Calculated properties

Compound & Symmetry & Case & Theory & Remark & Result \\
\hline
Cd2SiO4 & Fddd & (001) surface, 14.8 Å film & HSE06 hybrid DFT & - & theoretical VBM–CBM gap 2.92 eV \\
Hf2NiAl3 & R-3m & neutral Hf vacancy, 24-atom cell & DFT (PBEsol) & - & DOS near E$_{F}$ (about ±0.4 eV) 0.715 states/eV per atom \\
YInSnBr6 & P312 & (11-20) surface, 11.1 Å film & r2SCAN meta-GGA & - & electron affinity (EA) 3.12 eV \\
beta-Nb$_{2}$C & P$\bar{3}$1m, trigonal & B$_\text{C}$ (site 2 of 2), 1 out of 9 & r2SCAN+SOC & - & DOS near E$_{F}$ (about ±0.4 eV) 0.489 states/eV per atom \\
HgC4N2H4Br2 & C2/m & neutral Br vacancy, 26-atom cell & GW (G0W0 from r2SCAN) & doubtful & theoretical widest band gap in the vicinity of the Fermi level 1.885 eV \\
BaSrSi & F$\bar{4}$3m, cubic & V$_\text{Sr}$ (q = 0), supercell of 24 atoms & DFT-LDA & doubtful & net spin magnetization integrated over the cell 0.406 μ_B; largest local magnetic moment (spin contribution) 0.054 μ_B \\
Mg5MnPt6 & Immm & - & DFT (PBEsol) & - & lowest zone-center optical phonon frequency (negative if imaginary) 82.11 cm-1 \\
MnRh3Ga2 & P-3m1 & (11-20) surface, 4.2 Å film & DFT (PBEsol) & - & vacuum work function 4.82 eV \\
YPd6Zn5 & - & (010) film, about 12 Å thick ({110} on the underlying tetragonal axes) & MS1 & - & vacuum work function 4.33 eV \\
BaSr$_{3}$Zn$_{8}$Al$_{2}$Sn$_{6}$ & Fmm2, orthorhombic & - & HSE06 hybrid DFT & - & enthalpy of mixing ΔH$_{mix}$ from the P$\bar{4}$m2 end members Ba$_{2}$Zn$_{4}$AlSn$_{3}$ and Sr$_{2}$Zn$_{4}$AlSn$_{3}$ 1.921 meV/atom \\
Nb$_{2}$IrRh & P4/mmm, tetragonal & Hf$_\text{Nb}$, 1 out of 16 & r2SCAN meta-GGA & - & DOS near E$_{F}$ (about ±0.4 eV) 0.771 states/eV per atom \\
CdHg3Se2Te2 & R3m & (11-20) surface, 4.5 Å film & BEEF-vdW & doubtful: it includes the strain energy of another functional's geometry & γ$_{surf}$ 0.13 J m-2 \\
LaPtPdIn & R3m, rhombohedral & (11$\bar{2}$0) surface, slab thickness = 4.6 Å & r2SCAN meta-GGA & - & γ$_{surf}$ 1.07 J m-2 \\
Sc$_{3}$Zr & Pmmn, orthorhombic & - & OFR2 & - & volume 23.8 Å³/atom \\
K$_{2}$Cr$_{3}$O$_{10}$ & P2$_{1}$/c, monoclinic & V$_\text{O}$ (q = 0) (site 4 of 10), supercell of 60 atoms & r2SCAN meta-GGA & - & net spin magnetization integrated over the cell 2 μ_B; largest local magnetic moment (spin contribution) 0.820 μ_B \\
CrRu$_{3}$ & P$\bar{6}$m2, hexagonal & (11$\bar{2}$0) surface, slab thickness = 6.7 Å & HSE06 hybrid DFT & doubtful & DOS near E$_{F}$ (about ±0.2 eV) 0.713 states/eV per atom \\